DFT results

## amorphous form of In2O3, H atom (neighbours In at 1.90 Å (which has 5 O), In at 1.92 Å (5 O), In at 2.37 Å (5 O); nearest O at 2.60 and 2.72 Å) at an O vacancy holding one H (charge +1; as H on metal; the missing O was bonded to 4 In; nearest metals In at 2.0 Å, In at 2.1 Å, In at 2.2 Å, In at 2.9 Å and In at 3.5 Å)
HSE06 on r2SCAN geometries results
remark: such values missed their lab check, which had only other elements; a learned potential made the glass
²H C_Q: 0.061 MHz
η (EFG): 0.36